Computed values

Task: estimate the hybrid DFT (HSE06) result for the (001) facet of IrRh2 (I41/amd, #141) (slab thickness = 11.4 Å).
Answer: near-Fermi-level density of states (DOS, window half-width ≈ 0.2 eV) 0.953 states/eV per atom

Task: estimate the DFT-PBEsol result for Cd7O8Zn (P4/mmm, #123) (remark: doubtful: the average over energy may be far from the value at the Fermi level itself, and can even change the other way).
Answer: near-Fermi-level density of states (DOS, window half-width ≈ 0.4 eV) 0.205 states/eV per atom

Task: estimate the PET-MAD-S 1.6 (machine-learned potential) result for the (110) surface of ThSb (Pm-3m) (13.5 Å film).
Answer: γ_surf 0.76 J/m2

Q: What does PET-OMAD-S (machine-learned potential) give for Nb3Ru (Cmcm, #63)?
A: The volume per atom is 16.4 Å^3/atom.

Task: estimate the hybrid DFT (HSE06) result for SrPd2Ga (P63/mmc).
Answer: near-Fermi-level density of states (DOS, window half-width ≈ 0.4 eV) 0.390 states/eV per atom

Task: estimate the HSE06+D3 result for a two-dimensional crystal of Ge2S2Se8Sn3 (Cm, #8) (N = 2 layers).
Answer: calculated minimum direct band gap 1.063 eV

Task: estimate the DFT-PBEsol result for AlGa2In2N5 (C2, #5) (remark: doubtful).
Answer: low-frequency dielectric constant 11.7

Task: estimate the hybrid DFT (HSE06) result for In substituting for Ag in YPtAg2 (I4/mmm) (1 in 18).
Answer: near-Fermi-level density of states (DOS, window half-width ≈ 0.4 eV) 0.257 states/eV per atom

Task: estimate the PET-OMat-S (machine-learned potential) result for Se substituting for Cl (site 2 of 2) in KLaIn2Cl6 (R3) (1 in 18).
Answer: substitutional energy 2.35 eV

Task: estimate the DFT-PBEsol result for Rb substituting for Ba (RbBa) (site 3 of 3) in gamma-Ba4O9Ta2 (P63/m, #176) (1 out of 8).
Answer: total spin magnetic moment of the cell 1 Bohr magnetons and maximum atom-resolved spin moment 0.196 Bohr magnetons

Task: estimate the MACE-MPA-0 (machine-learned potential) result for Co4Hf5Zn (P4/mmm, #123).
Answer: elastic constant C44 51.72 GPa, Voigt-Reuss-Hill Poisson ratio ν_VRH 0.337, longitudinal sound speed in the polycrystalline material 4.061 km s⁻¹, polycrystalline transverse sound velocity 2.015 km s⁻¹ and θ_D from elastic constants 266.7 K

Q: What does DFT-PBEsol give for Ir substituting for V in D022 VPt3 (I4/mmm) (12.5% Ir)?
A: The near-Fermi-level density of states (DOS, window half-width ≈ 0.4 eV) is 0.924 states/eV per atom, the electron spin polarization in an energy window around E_F is 14.90 %, the total spin magnetic moment of the cell is 3.288 Bohr magnetons and the maximum atom-resolved spin moment is 0.856 Bohr magnetons.